First-principles data

[r2SCAN+rVV10] SiO2 in non-crystalline form, one Ar atom, at one cell's bottleneck, in a ring of 7 Si and 7 O atoms, centred 2.08 Å from the nearest atom of the undisturbed glass, closest contact Ar to O 2.70 Å (remark: not checked against measurements; a learned potential made the glass): permeation energy barrier ΔE_perm (top of the easiest pathway through the glass, with the free gas as zero) = 0.96 eV, Ea for diffusion (highest transition state on the easiest route through the glass vs. the most stable site) = 1.21 eV, ΔZPE (permeation barrier) = 0.03 eV
[r2SCAN+rVV10] a-SiC:H with 42 at.% H (modeled as Si40C44H60), one Kr atom (remark: not checked against measurements; the glass is a bond-switching model): permeation energy barrier ΔE_perm (top of the easiest pathway through the glass, with the free gas as zero), median value for 5 cells = 2.79 eV, ZPE-corrected permeation barrier (highest point on the lowest-barrier path through the glass, relative to the free gas, median of 5 cells) = 2.81 eV, energy barrier for diffusion along the easiest path through the glass (highest point minus lowest-energy site, median of 5 supercells) = 2.49 eV, E_diff incl. ZPE (top of easiest path through the glass vs. lowest site, median of 5 cells) = 2.50 eV
[rev-vdW-DF2 on r2SCAN+rVV10 geometries] p-OSG (SiCOH) with 2 CH3 per 3 Si (cell composition Si27C18O45H54), one Cl2 molecule, at one cell's bottleneck, centred 2.71 Å from the nearest atom of the undisturbed glass, closest contact Cl to H 2.78 Å (remark: not checked against measurements; the glass is a bond-switching model; for the intact gas, which may also react with the glass; what the saddle joins is unconfirmed; the barrier is only a lower bound for its path): permeation energy barrier ΔE_perm (top of the easiest pathway through the glass, with the free gas as zero) = -0.29 eV, Ea for diffusion (highest transition state on the easiest route through the glass vs. the most stable site) = 0.18 eV
[PBE0-D3(BJ) on r2SCAN+rVV10 geometries] amorphous SiO2 with one OH group to six Si (modelled as Si36O75H6), one CO molecule, at one cell's bottleneck, centred 2.35 Å from the nearest atom of the undisturbed glass, closest contact C to O 2.55 Å (remark: not checked against measurements; the glass is a bond-switching model; one of the path's saddles is unconfirmed, so the barrier may be too low): permeation energy barrier ΔE_perm (top of the easiest pathway through the glass, with the free gas as zero) = 0.30 eV, Ea for diffusion (highest transition state on the easiest route through the glass vs. the most stable site) = 0.66 eV
[r2SCAN+rVV10] organosilicate glass (SiCOH) with one methyl group to three Si (modelled as Si30C10O55H30), one HF molecule, at one cell's bottleneck, centred 2.5 Å from the nearest atom of the undisturbed glass, closest contact H to O 2.26 Å (remark: not checked against measurements; the glass is a bond-switching model; a lower path may be missing): permeation energy barrier ΔE_perm (top of the easiest pathway through the glass, with the free gas as zero) = -0.27 eV, Ea for diffusion (highest transition state on the easiest route through the glass vs. the most stable site) = 0.28 eV, ΔZPE (permeation barrier) = 0.04 eV
[r2SCAN+rVV10] hydrogenated amorphous carbon (a-C:H) with 36% H (modelled as C96H54), one CO2 molecule, at one cell's bottleneck, in a ring of 17 C atoms, centred 1.46 Å from the nearest atom of the undisturbed glass, closest contact O to H 1.98 Å (remark: not checked against measurements; the glass is a bond-switching model; for the intact gas, which may also react with the glass): permeation energy barrier ΔE_perm (top of the easiest pathway through the glass, with the free gas as zero) = 1.83 eV, Ea for diffusion (highest transition state on the easiest route through the glass vs. the most stable site) = 2.13 eV, ΔZPE (permeation barrier) = 0.05 eV
[r2SCAN+rVV10] organosilicate glass (SiCOH) with CH2 as a quarter of its bridges (modelled as Si32C16O48H32), one NH3 molecule, at one cell's bottleneck, in a ring of 8 Si, 3 C and 5 O atoms, centred 2.3 Å from the nearest atom of the undisturbed glass, closest contact H to H 1.88 Å (remark: not checked against measurements; the glass is a bond-switching model): permeation energy barrier ΔE_perm (top of the easiest pathway through the glass, with the free gas as zero) = 0.12 eV, Ea for diffusion (highest transition state on the easiest route through the glass vs. the most stable site) = 0.61 eV, ΔZPE (permeation barrier) = 0.08 eV
[rev-vdW-DF2 on r2SCAN+rVV10 geometries] Ga2O3 in non-crystalline form, one H2O molecule (remark: not checked against measurements; a learned potential made the glass; for the intact gas, which may also react with the glass; may be too low, as a cell with no path isn't counted; in some cells the gas reacts beyond the saddle, or one of the path's saddles is unconfirmed, so the barrier may be too low): barrier to permeation (highest point of the easiest path through the glass, relative to the free gas, median from one cell) = 2.38 eV
[r2SCAN on r2SCAN+rVV10 geometries] fluorine-doped silicate glass (SiOF) with 7 at% F (Si36F8O68 supercell), one Ne atom, at one cell's bottleneck, in a ring of 8 Si and 8 O atoms, centred 2.38 Å from the nearest atom of the undisturbed glass, closest contact Ne to O 2.58 Å (remark: not checked against measurements; the glass is a bond-switching model): permeation energy barrier ΔE_perm (top of the easiest pathway through the glass, with the free gas as zero) = 0.15 eV, Ea for diffusion (highest transition state on the easiest route through the glass vs. the most stable site) = 0.20 eV
[PBE0-D3(BJ) on r2SCAN+rVV10 geometries] Ta2O5 in non-crystalline form, one H2 molecule (remark: not checked against measurements; a learned potential made the glass; in some cells a lower path may be missing, or the top is approximate, as no saddle converged): permeation energy barrier ΔE_perm (top of the easiest pathway through the glass, with the free gas as zero), median value for 5 cells = 0.95 eV, energy barrier for diffusion along the easiest path through the glass (highest point minus lowest-energy site, median of 5 supercells) = 1.04 eV
[r2SCAN+rVV10] a-Si:H with C_H = 10 at.% (simulation cell: H12Si108), one N2 molecule, at one cell's bottleneck, in a ring of 11 Si atoms, centred 1.91 Å from the nearest atom of the undisturbed glass, closest contact N to H 2.22 Å (remark: not checked against measurements; a learned potential made the glass; bonds of the glass change; for the intact gas, which may also react with the glass; the gas is partly an ion, which semilocal DFT favours): permeation energy barrier ΔE_perm (top of the easiest pathway through the glass, with the free gas as zero) = 3.79 eV, Ea for diffusion (highest transition state on the easiest route through the glass vs. the most stable site) = 4.05 eV, ΔZPE (permeation barrier) = 0.04 eV
[rev-vdW-DF2 on r2SCAN+rVV10 geometries] borophosphosilicate glass (BPSG) with 3 B and 2 P atoms per 14 Si atoms (Si28B6P4O75 cell), one Kr atom, at one cell's bottleneck, in a ring of 5 Si, 1 B, 1 P and 7 O atoms, centred 2.05 Å from the nearest atom of the undisturbed glass, closest contact Kr to O 2.66 Å (remark: not checked against measurements; the glass is a bond-switching model): permeation energy barrier ΔE_perm (top of the easiest pathway through the glass, with the free gas as zero) = 1.59 eV, Ea for diffusion (highest transition state on the easiest route through the glass vs. the most stable site) = 1.71 eV
[rev-vdW-DF2 on r2SCAN+rVV10 geometries] amorphous SiOCN with 11% H (modelled as Si40O40N18C10H14), one HCl molecule, at one cell's bottleneck, centred 1.96 Å from the nearest atom of the undisturbed glass, closest contact H to O 2.07 Å (remark: not checked against measurements; the glass is a bond-switching model; for the intact gas, which may also react with the glass): permeation energy barrier ΔE_perm (top of the easiest pathway through the glass, with the free gas as zero) = 0.30 eV, Ea for diffusion (highest transition state on the easiest route through the glass vs. the most stable site) = 0.88 eV
[r2SCAN on r2SCAN+rVV10 geometries] Al2O3 in non-crystalline form, one Ne atom, at one cell's bottleneck, in a ring of 5 Al and 5 O atoms, centred 1.82 Å from the nearest atom of the undisturbed glass, closest contact Ne to Al 2.01 Å (remark: not checked against measurements; a learned potential made the glass): permeation energy barrier ΔE_perm (top of the easiest pathway through the glass, with the free gas as zero) = 2.70 eV, Ea for diffusion (highest transition state on the easiest route through the glass vs. the most stable site) = 2.49 eV
[PBE0-D3(BJ) on r2SCAN+rVV10 geometries] PSG with a 1:8 P:Si atomic ratio (modeled as Si32P4O74), one NO molecule, at one cell's bottleneck, in a ring of 7 Si, 2 P and 9 O atoms, centred 1.5 Å from the nearest atom of the undisturbed glass, closest contact N to O 2.16 Å (remark: not checked against measurements; the glass is a bond-switching model; the search can miss sites where the gas takes an electron or reacts): permeation energy barrier ΔE_perm (top of the easiest pathway through the glass, with the free gas as zero) = 1.01 eV, Ea for diffusion (highest transition state on the easiest route through the glass vs. the most stable site) = 1.24 eV
[r2SCAN+rVV10] SiCO glass without hydrogen (carbon content 9 at.%, represented by Si42C10O64), one Kr atom, at one cell's bottleneck, in a ring of 7 Si and 7 O atoms, centred 2.28 Å from the nearest atom of the undisturbed glass, closest contact Kr to O 2.65 Å (remark: not checked against measurements; the glass is a bond-switching model): permeation energy barrier ΔE_perm (top of the easiest pathway through the glass, with the free gas as zero) = 1.59 eV, Ea for diffusion (highest transition state on the easiest route through the glass vs. the most stable site) = 1.91 eV, ΔZPE (permeation barrier) = 0.02 eV
[r2SCAN+rVV10] amorphous SiCN:H dielectric whose H atomic fraction is 39% (represented by Si36N22C28H54), one He atom, at one cell's bottleneck, centred 1.96 Å from the nearest atom of the undisturbed glass, closest contact He to H 2.09 Å (remark: not checked against measurements; the glass is a bond-switching model): permeation energy barrier ΔE_perm (top of the easiest pathway through the glass, with the free gas as zero) = 0.09 eV, Ea for diffusion (highest transition state on the easiest route through the glass vs. the most stable site) = 0.11 eV, ΔZPE (permeation barrier) = 0.03 eV